HSE06 run on polar orthorhombic hafnium oxide (Pca2_1), Hf-site Sc, charge +1, spin 1, about C1 symmetry, nucleus: O with 3 Hf at 2.06 to 2.16 Å, 2.67 Å from the atom with the most spin (remark: a lower, rearranged state exists; the electron may be partly the host's own) finished: smallest-magnitude principal value of the ¹⁷O hyperfine tensor = 0.79 MHz, ¹⁷O HFC principal value Aii (second largest in magnitude) = 1.37 MHz, ¹⁷O principal hyperfine coupling constant (largest in magnitude) = -9.87 MHz, A_iso^core(¹⁷O) = 3.04 MHz